DFT results

r2SCAN+U predicts that MnAlTeO₆ in C2/c, No. 15 has an occupation n_3d per Mn atom of 4.8, a centroid of the occupied Mn 3d PDOS (E_VBM = 0) of -3.63 eV, an occupation n_3p per Al atom of 0.6, a centroid of the occupied Al 3p PDOS (E_VBM = 0) of -4.44 eV, an occupation n_5s per Te atom of 0.7 and a centroid of the occupied Te 5s PDOS (E_VBM = 0) of -9.96 eV. r2SCAN gives Li₄U₃TiS₈ in R-3m, No. 166 a local magnetic moment on U of 2.35 μ_B and a local magnetic moment on Ti of 1.30 μ_B. r2SCAN gives MgZrZn₁₁ in C2/m, No. 12 a Zr quadrupolar coupling magnitude of 7.19 MHz and a highest zero-field quadrupole resonance frequency of the Zr nuclei of 1.91 MHz. r2SCAN gives Y4Ge3Si in Pmm2 (remark: metallic, and in good metals electrons carry most of the heat) a bulk-to-shear modulus ratio of 1.38, a longitudinal speed of sound of 5.56 km/s, a transverse sound velocity of 3.37 km/s, a v_m of 3.72 km/s, a Debye temperature (Θ_D) of 393 K and a minimum phonon thermal conductivity of 0.86 W/m·K. r2SCAN predicts that ordered Hf₀.₇₅Zr₀.₂₅As in P3m1, No. 156 has a hafnium 5d density of states at the Fermi energy per eV per hafnium atom of 0.50, a zirconium 4d density of states at the Fermi energy per eV per zirconium atom of 0.62, an arsenic 4s density of states at the Fermi energy per eV per arsenic atom of 0.004 and an arsenic 4p density of states at the Fermi energy per eV per arsenic atom of 0.045. r2SCAN+rVV10 shifted to the HSE06 gap predicts that Cs₃PrTm₂Se₆ in C2/m, No. 12 (remark: 4f levels left out) has a photon energy at which the direct absorption coefficient reaches 1 μm⁻¹ of 3.25 eV, a calculated onset energy in excess of the band gap E_g of 0.68 eV, a photon energy at which the direct absorption coefficient reaches 10 μm⁻¹ of 3.37 eV, an α_dir(589 nm) of 0.00 per μm and a maximum theoretical PV efficiency for a 0.5-micrometer-thick absorber (direct absorption only) of 2.2 %. r2SCAN gives Au6AlSn in C2/m a σ_abs/V for a small spherical nanoparticle in water at λ = 400–700 nm of 15 μm²/μm³ and a σ_abs/V for a small spherical nanoparticle in water at λ = 700–1350 nm of 2.9 μm²/μm³. r2SCAN+U shifted to the HSE06 gap gives Mg₂MnF₆ in P-31m, No. 162 a photon energy at which the direct absorption coefficient reaches 1 μm⁻¹ of 7.29 eV, a calculated onset energy in excess of the band gap E_g of 1.11 eV, a photon energy at which the direct absorption coefficient reaches 10 μm⁻¹ of 9.30 eV, an α_dir(589 nm) of 0.00 per μm and a maximum theoretical PV efficiency for a 0.5-micrometer-thick absorber (direct absorption only) of 0.0 %. r2SCAN+rVV10 gives KLaAg₂Sb₂ in P-3m1, No. 164 an energy separation between the two highest valence bands of 0.00 eV. r2SCAN predicts that monoclinic copper difluoride has a formation energy from the elements of -1.83 eV atom⁻¹. Experimentally, it has a formation enthalpy of -549.2 kJ/mol (298 K). r2SCAN predicts that NiGaCm₃S₇ in P6₃, No. 173 has a M_tot of 0.00 μB per formula unit. r2SCAN gives RbCuHgF₆ in Imma, No. 74 an electron density-of-states effective mass of 7.5 m_0, a conduction band effective density of states N_c at 300 K of 5.1e+20 per cm³, an energy separation to the next conduction band of the same spin of 0.50 eV, a hole eff. mass of 3.1 m_0, a m_dh* of 4.7 m_0 and an effective density of states at the valence band edge at 300 K of 2.5e+20 per cm³. r2SCAN gives MnPd₄Au₃ in I4/mmm, No. 139 an average QTAIM atomic volume of Mn of 10.8 Å3, an average QTAIM atomic volume of Pd of 15.7 Å3 and an average QTAIM atomic volume of Au of 17.7 Å3. r2SCAN+U+rVV10 shifted to the HSE06 gap gives KCaTiCl₆ in C2/c, No. 15 a principal refractive index at 589 nm (axis inclined 21° to c) of 1.71, a n (λ = 589 nm, E at 21° to a) of 1.72 and a refractive index at 589 nm for light polarized along b of 1.74. r2SCAN gives Ca₃PbF₂ in Cmcm, No. 63 a d_NN(Ca–F) of 2.28 angstrom and a d_NN(Ca–Pb) of 3.35 angstrom. r2SCAN predicts that Mn₂Co₂RhPtAl₂ in P-4m2, No. 115 has a real part ε_1 of the complex permittivity for 633 nm light of 11 and an imaginary dielectric function ε_2(633 nm) of 16. r2SCAN predicts that Y₄Ni₂Ag₅ in P2/m, No. 10 has an occupation n_4d per Y atom of 2.2, an occupied Y 4d band centre relative to E_F of -2.21 eV, an occupation n_3d per Ni atom of 8.9, an occupied Ni 3d band centre relative to E_F of -1.95 eV, an occupation n_4d per Ag atom of 9.8 and an occupied Ag 4d band centre relative to E_F of -5.17 eV. r2SCAN gives Y₆AsP₃Se₂ in C2/m, No. 12 an Im ε_inter at ħω = 0.5 eV of 4.8, an Im ε_inter at ħω = 0.75 eV of 1.3, an Im ε_inter at ħω = 1 eV of 0.77, an Im ε_inter at ħω = 1.25 eV of 0.97, an Im ε_inter at ħω = 1.5 eV of 0.95 and an Im ε_inter at ħω = 2 eV of 3.3. r2SCAN+rVV10 predicts that Ca₂Mn₂Si₂C in I4/mmm, No. 139 has a d ln M/d ln V of 0.78 and a B of 69.9 GPa. r2SCAN gives Ca₂AuAl₇ in P4mm, No. 99 a formation energy from the elements of -0.40 eV atom⁻¹. r2SCAN+rVV10 predicts that RbH₂Cl in Pmmn, No. 59 has an average QTAIM atomic volume of Rb of 28.5 Å3, an average QTAIM atomic volume of H of 9.3 Å3 and an average QTAIM atomic volume of Cl of 38.5 Å3. r2SCAN gives Sc₃Ru₂PdIn₃ in P-62m, No. 189 a density of states at the Fermi level of 0.84 per eV per atom. r2SCAN+rVV10 predicts that NaTl3Sb2Te6 in C2/m has an occupation n_5s per Te atom of 1.8, an occupied Te 5s band centre relative to E_F of -10.81 eV, an occupation n_5p per Te atom of 4.3 and an occupied Te 5p band centre relative to E_F of -2.17 eV. r2SCAN predicts that CuPd₂Se₄ in Fd-3m, No. 227 has a d_NN(Cu–Se) of 2.41 angstrom and a d_NN(Pd–Se) of 2.54 angstrom.